DFT results

crystal	symmetry	case	theory	result
TiNi₅Cu₂	I4/mmm	-0.8% equibiaxial strain in (001)	GAM	strain energy per atom 0.922 meV per atom; mean biaxial stress (tension positive) -1.011 GPa
KNbO3	Pm-3m	at 16 GPa	HSE06	electron band mass 0.39 m0